At the DFT (r2SCAN) level, Mg8FeAl15O32 [R-3m] shows a volume per atom of 9.5 A^3/atom.